First-principles data

| formula | symmetry | theory | compression modulus [GPa] |
|---|---|---|---|
| Ta₆LiC₆F₂ | P-4m2 | GGA-PBEsol | 214 |